DFT results

ordered In0.5Ga0.5Te in P6_3mc, nanosheet, 3 layers | PBE+D3(BJ) | CBM effective mass 0.27 m0
ordered BaMo0.5W0.5O4 in I-4 | DFT (PBE) (remark: doubtful) | CBM effective mass 2.27 m0
Al4BAs5 in Imm2 | PBE+D4 | CBM effective mass 0.32 m0
AgBiK2 in Cmcm | DFT (PBEsol) | CBM effective mass 0.17 m0
scandium aluminate in R3c | DFT (PBE) (remark: doubtful) | CBM effective mass 2.76 m0
Cd4HgMgS5Se in Cm | LAK | CBM effective mass 0.18 m0
B4N3P in P-43m | DFT-LDA | CBM effective mass 0.35 m0
WSSe in R3m, sheet, 3 layers | DFT (r2SCAN) (remark: doubtful) | CBM effective mass 0.64 m0
Ga2In3N6Sc in Cm | DFT (PBE) | CBM effective mass 0.12 m0
Al2GaAs3 in Cmc21 | DFT (PBE) (remark: doubtful) | CBM effective mass 0.11 m0
ordered Al0.5In0.25Ga0.25Te0.25Se0.75 in Cm | PBE+D3(BJ) (remark: doubtful) | CBM effective mass 0.34 m0
ordered Mg0.25Zn0.75Sn0.5Si0.5O3 in R3 | DFT (PBEsol) | CBM effective mass 0.27 m0
ordered Sn0.5Ge0.25Si0.25O2 in P2/m | DFT (PBE) | CBM effective mass 0.21 m0
O6PbSr2Ti in P4mm | DFT (r2SCAN) | CBM effective mass 0.68 m0
Ga3Al2P3As2 in Imm2 | DFT (PBEsol) (remark: doubtful) | CBM effective mass 0.42 m0
BiSb3Se2Te4 in Cm, nanosheet, 1 layer | PBEsol+D3(BJ) | CBM effective mass 0.09 m0